When gaseous As(NHMe)3 (name: tris(methylamino)arsine) is calculated with ωB97M-V without VV10//ωB97X-D3(BJ), the magnitude of the dipole moment is 0.80 D.
We ran RPBE on r2SCAN geometries on Ge diffusing by the vacancy mechanism in orthorhombic IrSi [Pnma] (substitutional on the Si site, paired with a Si vacancy, b < a < c setting) (remark: not checked against measurements; activation energies built on it missed their lab check) and found that its migration barrier Em (∥ [010]) is 1.25 eV, its upper limit on the migration energy for diffusion in all three dimensions is 1.85 eV and its highest saddle-point energy for solute jumps, relative to the most stable solute–vacancy pair is 0.98 eV.